Calculated properties

Ba3CdInSb4 (Cm, No. 8)
functional: DFT (PBE)
remark: doubtful: the cell and its end members may not have kept one structure
E_mix (ref. Ba3Cd2Sb4 and Ba3In2Sb4, both C2/m): 6.078 meV per atom